r²SCAN predicts that Ba3H9Li2Na (space group P-3m1) has a mean phonon frequency (Na) of 217 cm-1, a mean phonon frequency (Li) of 345 cm-1, a mean phonon frequency (Ba) of 85 cm-1 and a mean phonon frequency (H) of 759 cm-1.
r²SCAN gives CuAlZrS4 (space group Imma) a mean phonon frequency of 221 cm-1, a Debye temperature of the mean phonon frequency of 424 K, a widest phonon gap of 0 cm-1, a zero point energy of 41.1 meV/atom and an isochoric specific heat at 298 K of 0.505 J/(g K).
r²SCAN predicts that F8Hg2Sr (space group I422) has a mean phonon frequency (Sr) of 136 cm-1, a mean phonon frequency (Hg) of 112 cm-1 and a mean phonon frequency (F) of 253 cm-1.
r²SCAN gives CrFO4Y (space group C2/m) a mean phonon frequency (Y) of 182 cm-1, a mean phonon frequency (Cr) of 461 cm-1, a mean phonon frequency (O) of 436 cm-1 and a mean phonon frequency (F) of 274 cm-1.
r²SCAN gives Cu2InO4 (space group I4_1/a) a mean phonon frequency (Cu) of 257 cm-1, a mean phonon frequency (In) of 149 cm-1 and a mean phonon frequency (O) of 450 cm-1.
r²SCAN predicts that BBaFO3Zn (space group P-6) has a mean phonon frequency (Ba) of 97 cm-1, a mean phonon frequency (Zn) of 191 cm-1, a mean phonon frequency (B) of 903 cm-1, a mean phonon frequency (O) of 483 cm-1 and a mean phonon frequency (F) of 207 cm-1.
r²SCAN gives Li2O6TeZr (space group R3) a mean phonon frequency (Li) of 355 cm-1, a mean phonon frequency (Zr) of 223 cm-1, a mean phonon frequency (Te) of 264 cm-1 and a mean phonon frequency (O) of 448 cm-1.
r²SCAN gives Ruddlesden-Popper strontium orthotitanate a mean phonon frequency (Sr) of 138 cm-1, a mean phonon frequency (Ti) of 317 cm-1 and a mean phonon frequency (O) of 376 cm-1.
r²SCAN predicts that GdSn6V6 (space group P6/mmm) has a mean phonon frequency (Gd) of 106 cm-1, a mean phonon frequency (V) of 209 cm-1 and a mean phonon frequency (Sn) of 129 cm-1.
r²SCAN predicts that yttrium orthoaluminate (YAlO3) (space group R-3c) has a mean phonon frequency (Y) of 169 cm-1, a mean phonon frequency (Al) of 447 cm-1 and a mean phonon frequency (O) of 463 cm-1.
r²SCAN predicts that fluorite cerium dioxide has a mean phonon frequency (Ce) of 159 cm-1 and a mean phonon frequency (O) of 366 cm-1.
r²SCAN gives CaMnSe2 (space group R-3m) a mean phonon frequency (Ca) of 178 cm-1, a mean phonon frequency (Mn) of 113 cm-1 and a mean phonon frequency (Se) of 128 cm-1.
r²SCAN predicts that EuGaSn (space group P6_3/mmc) has a mean phonon frequency of 112 cm-1, a Debye temperature of the mean phonon frequency of 214 K, a widest phonon gap of 23 cm-1, a zero point energy of 20.8 meV/atom and an isochoric specific heat at 298 K of 0.214 J/(g K).
r²SCAN predicts that Co2Ge4Y3 (space group C2/m) has a mean phonon frequency (Y) of 144 cm-1, a mean phonon frequency (Co) of 184 cm-1 and a mean phonon frequency (Ge) of 162 cm-1.
r²SCAN predicts that Ca4PtO6 (space group R-3c) has a mean phonon frequency (Ca) of 220 cm-1, a mean phonon frequency (Pt) of 199 cm-1 and a mean phonon frequency (O) of 399 cm-1.
r²SCAN gives As2O5Pb2 (space group P2_1/c) a mean phonon frequency (Pb) of 78 cm-1, a mean phonon frequency (As) of 234 cm-1 and a mean phonon frequency (O) of 388 cm-1.
r²SCAN predicts that CuGdO2 (space group P6_3/mmc) has a mean phonon frequency (Gd) of 128 cm-1, a mean phonon frequency (Cu) of 161 cm-1 and a mean phonon frequency (O) of 423 cm-1.
r²SCAN+rVV10 predicts that tetraindium triselenide (In4Se3) (space group Pnnm) has a mean phonon frequency (In) of 96 cm-1 and a mean phonon frequency (Se) of 126 cm-1.
r²SCAN gives O6PtSr4 (space group R-3c) a mean phonon frequency (Sr) of 147 cm-1, a mean phonon frequency (Pt) of 188 cm-1 and a mean phonon frequency (O) of 383 cm-1.
r²SCAN+rVV10 gives C7H2NBr2Cl (space group P2_1/m) a mean phonon frequency (C) of 840 cm-1, a mean phonon frequency (H) of 1648 cm-1, a mean phonon frequency (N) of 523 cm-1, a mean phonon frequency (Br) of 125 cm-1 and a mean phonon frequency (Cl) of 212 cm-1.
r²SCAN+rVV10 predicts that As2Eu3S8 (space group R-3c) has a mean phonon frequency (Eu) of 79 cm-1, a mean phonon frequency (As) of 218 cm-1 and a mean phonon frequency (S) of 214 cm-1.
r²SCAN predicts that C2O6RbSm (space group C2/c) has a mean phonon frequency (Rb) of 86 cm-1, a mean phonon frequency (Sm) of 138 cm-1, a mean phonon frequency (C) of 1008 cm-1 and a mean phonon frequency (O) of 490 cm-1.
r²SCAN gives CaBe2N2 (space group I4/mcm) a mean phonon frequency (Ca) of 202 cm-1, a mean phonon frequency (Be) of 702 cm-1 and a mean phonon frequency (N) of 527 cm-1.
r²SCAN+U predicts that SrCoO3 (space group Pna21) has a mean phonon frequency (Sr) of 123 cm-1, a mean phonon frequency (Co) of 353 cm-1 and a mean phonon frequency (O) of 429 cm-1.
r²SCAN predicts that NiAs-type CuSn (space group P6_3/mmc) has a mean phonon frequency (Cu) of 150 cm-1 and a mean phonon frequency (Sn) of 107 cm-1.
r²SCAN predicts that Au3Zr (space group Pmmn) has a mean phonon frequency (Zr) of 150 cm-1 and a mean phonon frequency (Au) of 89 cm-1.
r²SCAN predicts that Ag2TeO5 (space group Cc) has a mean phonon frequency (Ag) of 136 cm-1, a mean phonon frequency (Te) of 240 cm-1 and a mean phonon frequency (O) of 428 cm-1.
r²SCAN predicts that BaSrPdO3 (space group C2/m) has a mean phonon frequency (Ba) of 110 cm-1, a mean phonon frequency (Sr) of 140 cm-1, a mean phonon frequency (Pd) of 186 cm-1 and a mean phonon frequency (O) of 337 cm-1.
r²SCAN gives Ba5Gd8O21Zn4 (space group I4/m) a mean phonon frequency (Ba) of 98 cm-1, a mean phonon frequency (Gd) of 145 cm-1, a mean phonon frequency (Zn) of 189 cm-1 and a mean phonon frequency (O) of 355 cm-1.
r²SCAN predicts that FeGe2La6S14 (space group P3) has a mean phonon frequency (La) of 107 cm-1, a mean phonon frequency (Fe) of 126 cm-1, a mean phonon frequency (Ge) of 213 cm-1 and a mean phonon frequency (S) of 228 cm-1.
r²SCAN gives Al2O9SnSr3 (space group P-3m1) a mean phonon frequency of 314 cm-1, a Debye temperature of the mean phonon frequency of 603 K, a widest phonon gap of 23 cm-1, a zero point energy of 58.5 meV/atom and an isochoric specific heat at 298 K of 0.521 J/(g K).
r²SCAN predicts that Ni3PtSi4 (space group P2_1/m) has a mean phonon frequency (Ni) of 203 cm-1, a mean phonon frequency (Pt) of 123 cm-1 and a mean phonon frequency (Si) of 307 cm-1.